Computed values

| Compound | Case | Functional | Remark | Result |
|---|---|---|---|---|
| α-cristobalite SiO2(101) with a surface NH2 density of 4.9 nm⁻² | gain peak (mostly the antisymmetric N-H stretch of NH2 bonded to Hf and Si) in the infrared difference spectrum (after less before, reacting groups only, field normal to the surface, 20 cm-1 line width) of the step N-H* + HfCl4 → N-HfCl3* + HCl, 1.6 nm² cell | r2SCAN+rVV10 | such values missed their lab check in r2SCAN+rVV10; one of several forms of this termination; the product may have lower forms | harmonic wavenumber 3476 cm-1 |
| Si(111):H with one H on every atop site | band of the Mo-Cl stretch of Cl bonded to Mo (mixed with the skeletal bend at Mo bonded to Cl, two O and Si; one mode per cell) at the reacting site after the step Si-H* + MoO2Cl2 → Si-MoO2Cl* + HCl, 1.2 nm² cell | r2SCAN+rVV10 | the product may have lower forms | harmonic wavenumber 441 cm-1; harmonic wavenumber with D in place of H 441 cm-1 |